First-principles data

Calculations on the (11-20) face of sodium lanthanum chloride (Na3LaCl6) in R-3, no. 148 (10.5 Å thin film) with PBEsol yield an ionization energy of 6.9 eV. With HSE06+D3(BJ), we obtain for a 2D form of Zr2HfS3Te3 in P1, no. 1 (2-layer) an ionization energy of 5.2 eV. With PBEsol, we obtain for the (010) surface of HgZn2Se3 in Cc (6.2 Å film) an ionization energy of 5.5 eV. Calculations on the (100) face of MnTl2SiSe4 in I-42m, no. 121 (7.9 Å thin film) with HISS (remark: not the ground state) yield an ionization energy of 6.5 eV. Calculations on the (101) surface of Ag2HgI4 in I-42m (5.7 Å film) with PBEsol yield an ionization energy of 5.8 eV. Calculations on the (11-20) face of lithium strontium arsenide (Li4SrAs2) in R-3m, no. 166 (4.4 Å thin film) with LDA yield an ionization energy of 3.1 eV. Calculations on the (110) face of ordered InSe0.5S0.5 in Pmn21, no. 31 (3.8 Å thin film) with r²SCAN+D4 yield an ionization energy of 5.8 eV. With HSE06, we obtain for the (010) surface of CdHgSe2 in Cm (10.8 Å film) an ionization energy of 6.0 eV. With PBEsol, we obtain for the (010) face of BiSrO2Br in P21/m, no. 11 (4.2 Å thin film) an ionization energy of 5.9 eV. With PBEsol, we obtain for the (010) face of lanthanum bismuth oxide (LaBiO3) in P21/c, no. 14 (12.7 Å thin film) (remark: doubtful: the cells may differ in a second way, such as a distortion that only some of them made, so their differences needn't come from the stated change) an ionization energy of 4.9 eV. With PBEsol, we obtain for the (110) face of thallium indium bromide (Tl4InBr5) in I4/m, no. 87 (22.0 Å thin film) an ionization energy of 4.8 eV. With LDA, we obtain for the (010) face of strontium scandium copper telluride (SrScCuTe3) in P21/m, no. 11 (6.3 Å thin film) an ionization energy of 4.6 eV. With r2SCAN, we obtain for the (010) face of NaHClBr in Cm, no. 8 (6.6 Å thin film) an ionization energy of 6.7 eV. With HSE06, we obtain for the (010) face of Cu2SiSe3 in Cc, no. 9 (11.6 Å thin film) an ionization energy of 5.9 eV. Calculations on the (110) face of CdMgSSe in Pmn21, no. 31 (10.8 Å thin film) with PBEsol yield an ionization energy of 6.1 eV. Calculations on the (110) face of ordered Cs0.2Rb0.8Br in I4/mmm, no. 139 (10.4 Å thin film) with r2SCAN yield an ionization energy of 6.0 eV. Calculations on the (110) face of cesium rubidium telluride (CsRbTe3) in Cmc21, no. 36 (6.8 Å thin film) with HSE06 yield an ionization energy of 4.3 eV. With r²SCAN+rVV10, we obtain for the (11-20) face of Ge3Si2C in P3m1, no. 156 (9.2 Å thin film) an ionization energy of 4.7 eV. Calculations on a (110) film of RaTe (about 13 Å thick) with HSE03 yield an ionization energy of 4.1 eV. Calculations on the (001) face of magnesium copper phosphide (MgCuP) in P4/nmm, no. 129 (12.2 Å thin film) with LDA yield an ionization energy of 3.3 eV. Calculations on the (010) surface of GaAl4P2Sb3 in Cm (8.3 Å film) with PBEsol yield an ionization energy of 5.1 eV. With HSE06, we obtain for indium replacing tungsten (In_W) in a sheet of MoWS3Se (1/6 substitution) (remark: doubtful) an ionization energy of 6.1 eV. Calculations on the (010) face of Cd2Rb2OSe2 in C2/m, no. 12 (8.5 Å thin film) with PBEsol yield an ionization energy of 4.5 eV. With optB88-vdW, we obtain for the (010) face of AlGa5P4As2 in Cm, no. 8 (17.5 Å thin film) an ionization energy of 5.3 eV. Calculations on a 2D form of RhClI2 in C2/m, no. 12 (2-layer) with MS0 yield an ionization energy of 6.0 eV. With PBEsol, we obtain for the (010) face of magnesium cadmium telluride (Mg2CdTe3) in Cc, no. 9 (13.7 Å thin film) an ionization energy of 5.7 eV. With LAK, we obtain for the (100) face of tetragonal yttrium oxide chloride (9.7 Å thin film) an ionization energy of 6.3 eV. With vdW-DF-cx, we obtain for a 2D form of C2N2H5Cl in Cmc21, no. 36 (1L) (remark: doubtful) an ionization energy of 7.4 eV. Calculations on the (110) face of SnTiS3Se in Imm2, no. 44 (10.1 Å thin film) with HSE06 yield an ionization energy of 6.2 eV. With HSE06, we obtain for the (001) face of yttrium titanium fluoride (YTiF6) in Fm-3m, no. 225 (12.4 Å thin film) an ionization energy of 5.7 eV. Calculations on the (11-20) face of CdPb2STe2 in P-3m1, no. 164 (6.5 Å thin film) with HSE06 yield an ionization energy of 4.9 eV. Calculations on a sheet of Sn2S3Se in Cm (1 layer) with r²SCAN+D3(BJ) (remark: doubtful) yield an ionization energy of 6.7 eV.